Computed values

Calculations on the Sb_Se defect (next to 1 Cd and 3 Hg) in Cd₂Hg₂Se₃Te (P3m1, no. 156) (1 of 12 replaced) with GGA-PBEsol yield a substitution energy of 1.37 eV.

Calculations on Ag substituting for Mg (site 2 of 3) in Mg7Sb (P-6m2) (1 in 42) with r²SCAN yield a lattice constant a of 6.257 Å, a lattice constant c of 5.318 Å, a mean distance from the doped site to its 12 nearest neighbours of 3.155 Å and a change in volume per atom of -0.387 %.

Calculations on the neutral Va_Pd defect in Mg₄Pd₃ (R3̄, no. 148) (28-atom simulation cell, Mg-rich chemical potentials) with GGA-PBEsol yield a formation energy of 0.17 eV.

Calculations on the (100) surface plane of Sc₂ZrIn (I4/mmm, no. 139) (13.1 Å thick film) with HSE06 (remark: doubtful: it includes the strain energy of another functional's geometry) yield a surface energy of 1.44 J/m².

Calculations on the (110) surface plane of HgZn₂S₃ (Cmc2₁, no. 36) (7.6 Å thick film) with r²SCAN+D4 yield a calculated band gap of 2.22 eV.

With GGA-PBEsol, we obtain for the In_Zn defect in Sc₄Co₃Zn (P4/mmm, no. 123) (1 of 4 replaced) a substitution energy of -0.09 eV.

With PET-OMAD-S (machine-learned potential), we obtain for CuAuAl₂Se₄ (I4̄, no. 82) a volume of 22.5 Å³ per atom.

Calculations on BaMgGa3 (I-4m2) with HSE06 (remark: doubtful: it includes the strain energy of another functional's geometry) yield a formation energy of -0.42 eV per atom.

Calculations on the (001) surface of Ru2CoAl2 (I4/mmm) (14.0 Å film) with GGA-PBEsol yield a density of states within about 0.2 eV of the Fermi level of 0.862 states/eV per atom, a spin polarisation near the Fermi level of -26.76 %, a largest spin moment on one atom of 1.843 μB, a magnetocrystalline anisotropy (positive for an easy axis) of 0.056 meV/atom and an orbital moment of the most magnetic element of 0.100 μB.

With HSE06, we obtain for Zr₂PdNi₃In₂ (P4̄m2, no. 115) a density of states within about 0.4 eV of the Fermi level of 0.523 states/eV per atom.

Calculations on InGa₃P₃As (Cm, no. 8) with r²SCAN yield a lattice constant a of 7.940 Å, a lattice constant b of 15.87 Å and a lattice constant c of 5.623 Å.

Calculations on Cu4Sn3Bi (Pmm2) with HSEsol yield a density of states within about 0.4 eV of the Fermi level of 0.306 states/eV per atom.

With HSE06, we obtain for the (100) surface plane of UCuPO (P4/nmm, no. 129) (3.7 Å thick film) (remark: doubtful) an electron affinity of 3.45 eV.

With vdW-DF3-opt1, we obtain for the W_Mo defect (next to 3 S and 3 Se) in TaMoS₃Se (P1, no. 1) (1 of 4 replaced) a density of states within about 0.4 eV of the Fermi level of 0.519 states/eV per atom.

Calculations on the (112̄0) surface plane of Ti₂CSb (R3̄m, no. 166) (4.8 Å thick film) with HISS yield a density of states within about 0.2 eV of the Fermi level of 0.487 states/eV per atom.

Calculations on the (101) surface plane of rubidium hexachlorotellurate (I4/m, no. 87) (17.7 Å thick film) with GGA-PBEsol yield a surface energy of 0.06 J/m².

Calculations on the (101) surface plane of HfVAu₄ (P4/mmm, no. 123) (9.6 Å thick film) with GGA-PBEsol yield a density of states within about 0.2 eV of the Fermi level of 0.762 states/eV per atom, a spin polarisation near the Fermi level of 18.40 % and a largest spin moment on one atom of 2.038 μB.

Calculations on CaScTaIr2 (I-4m2) with GGA-PBEsol yield a formation energy of -0.56 eV per atom.

With SOGGA, we obtain for the (110) surface plane of La₃NPBi (P2₁/m, no. 11) (7.7 Å thick film) (remark: doubtful: it includes the strain energy of another functional's geometry) a surface energy of 0.78 J/m².

With GGA-PBEsol, we obtain for the (100) surface of MoRuGe4 (P21/m) (12.6 Å film) a surface energy of 1.38 J/m².

Calculations on a neutral Se vacancy (site 4 of 6) in BaB2SiSe6 (P1) (30-atom cell, from the pure elements) with GGA-PBEsol yield a formation energy of 2.05 eV.

Calculations on the (112̄0) surface plane of MgPb₃SnS₅ (R3m, no. 160) (6.1 Å thick film) with HSE06 yield a calculated smallest direct gap of 1.142 eV.

Calculations on Zn substituting for Ga (site 1 of 2) in InGa2Al3Sb6 (Pm) (1 in 8) with HSE06 yield a calculated widest gap near the Fermi level of 1.261 eV and a calculated gap between filled and empty levels of 0.000 eV.

Calculations on the neutral Coᵢ defect in SrCoAsO₆ (P312, no. 149) (supercell of 27 atoms) with GGA-PBEsol yield a net spin moment of the cell of 3 μB and a largest spin moment on one atom of 0.651 μB.

With r²SCAN, we obtain for the (010) surface plane of BaSr₂FeO₅ (Immm, no. 71) (5.8 Å thick film) a surface energy of 1.19 J/m².

Calculations on the neutral Ba_Pb defect in BaPbSn₂O₆ (Pmm2, no. 25) (vs. pure elements, 40 atoms/cell) with r²SCAN yield a formation energy of -4.46 eV.

With DD-r²SCANH, we obtain for the neutral Pb_Te defect in Pb₄SSe₂Te (P2/m, no. 10) (supercell of 32 atoms) (remark: doubtful: the moment doesn't fit the electron count, so bands are partly filled on this k-mesh) a net spin moment of the cell of 1.5 μB and a largest spin moment on one atom of 0.400 μB.

With SevenNet-0 (machine-learned potential), we obtain for La₄AlInO (I4mm, no. 107) a shear modulus (Hill average) of 10.21 GPa, a Young's modulus (Hill average) of 28.78 GPa, a highest zone-centre vibration of the computed cell of 214.7 cm⁻¹, an energy of mixing from La4Al2O and La4In2O in the I4/mmm structure of -10.84 meV/atom, a Poisson's ratio (Hill average) of 0.409 and a longitudinal speed of sound in a polycrystal of 3.416 km/s.

Calculations on the Bi_Pd defect in L12 FePd₃ (1 of 24 replaced) with GGA-PBEsol yield a lattice constant a of 3.853 Å, a mean distance from the doped site to its 12 nearest neighbours of 2.802 Å and a change in volume per atom of 2.152 %.

With r²SCAN, we obtain for RuCo4In3 (P4/mmm) a density of states within about 0.4 eV of the Fermi level of 0.588 states/eV per atom, a spin polarisation near the Fermi level of -22.71 % and a largest spin moment on one atom of 1.755 μB.

Calculations on BaSn₂O₃ (C2/c, no. 15) with HSE06 yield a lattice constant a of 5.721 Å, a lattice constant b of 10.83 Å, a lattice constant c of 8.144 Å, a density of 5.564 g/cm³, a mean distance to the nearest neighbour of 2.157 Å and a β of the conventional cell of 90.76 °.

With r²SCAN, we obtain for the neutral Rbᵢ defect in RbMgIrCl₆ (P312, no. 149) (supercell of 27 atoms) a largest shift of a host atom of 0.307 Å.